tetragonal SrAgSn3 (#107), (112) face
functional: r2SCAN+rVV10
surface energy σ: 0.58 J/m²

hexagonal Sc3Si5 (#189), (10-10) face
functional: r2SCAN+rVV10
surface energy σ: 1.24 J/m²

rhombohedral Ti3N2 (#167), (11-26) face
functional: GGA-PBEsol
surface energy σ: 2.61 J/m²

tetragonal TiBe8Sn7As16 (#82), (211) face
functional: r²SCAN
surface energy σ: 0.91 J/m²

rock-salt ZrC (Fm-3m), (100) surface
functional: GGA-PBEsol
surface energy σ: 1.82 J/m²
lab value: ZrC (Fm-3m): mean surface energy = 0.9 J/m²

Sc5SbTe4 (I4/m), (310) surface
functional: r²SCAN
surface energy σ: 0.45 J/m²

orthorhombic Hf2CuGe4 (#63), (171) face
functional: r²SCAN
surface energy σ: 1.42 J/m²

trigonal HfMnSb2 (#164), (01-12) face
functional: r²SCAN
surface energy σ: 0.81 J/m²

monoclinic Ta2NiAs (#11), (012) face, spin-restricted
functional: r²SCAN
surface energy σ: 1.88 J/m²

orthorhombic Sc2SbS (#62), (013) face
functional: r²SCAN
surface energy σ: 0.94 J/m²

tetragonal Nb4WSi3 (#140), (211) face
functional: r²SCAN
surface energy σ: 2.52 J/m²

orthorhombic CaMgPb (#62), (112) face
functional: r2SCAN+rVV10
surface energy σ: 0.84 J/m²